According to r²SCAN+rVV10, In2SiSe5 [Cmc21] has an E_form of -0.59 eV/atom. According to r²SCAN, Cr2GaGe [P4/mmm] has a theoretical energy gap of 0.00 eV. According to r²SCAN+U, Cd4NiO5 [R-3m] has an energy above the convex hull of competing phases of 43 meV per atom. According to r²SCAN+rVV10, IrP2O5 [C2/c] has a volume of 12.7 A^3/atom. According to r²SCAN+rVV10, BiMnRhSe4 [Pnma] has a mass density of 7.38 g/cc, an energy above the convex hull of competing phases of 51 meV per atom and an atomization energy per atom of 3.80 eV/atom. According to r²SCAN, V3Cu2 [I4/mmm] has a mass density of 7.28 g/cc, an atomization energy per atom of 4.36 eV/atom and a N(E_F) of 0.626 per eV per atom. At the r²SCAN level, a (10-11)-oriented surface of ScTi4Co3Pd12 [R3m] shows a specific surface energy of 1.95 J/m^2. According to r²SCAN, Sr3IrO5 [Pnnm] has an E_form of -2.36 eV/atom. According to diffusion Monte Carlo on cohesion (with LDA's fixed nodes, against r²SCAN+rVV10), ordered MgSe0.75S0.25 [R3m] has a cohesive energy correction ΔE_coh from diffusion quantum Monte Carlo of -0.14 eV/atom. According to r²SCAN+U, a (100)-oriented surface of DyCrWO6 [Pna2_1] has a specific surface energy of 1.38 J/m^2. At the r²SCAN level, MnAuGe [F-43m] shows a largest local moment of 4.15 μB, a saturation magnetization of 0.85 T, an abs((N_↑ − N_↓)/(N_↑ + N_↓)) at E_F of 35 % and a ferromagnetic stabilization energy relative to the lowest competing magnetic order of 125 meV per magnetic atom. According to r²SCAN+U, Mn3FeV2F12 [P2] has a theoretical energy gap of 1.84 eV. At the r²SCAN+rVV10 level, YC3N5 [P1] shows a volume of 14.2 A^3/atom. At the r²SCAN+U level, a (213)-oriented surface of MnO [I-4m2] (remark: may be polar) shows a specific surface energy of 1.32 J/m^2. According to HSE06, Ni2PdF6 [P4_2/mnm] has a HSE06-calculated average altermagnetic (AM) splitting of opposite-spin bands of 0.031 eV. According to r²SCAN+U, Fe3O2(BO3) [P2/m] (remark: the magnetic order is undecided) has a magnetization M of 0.00 μB per atom.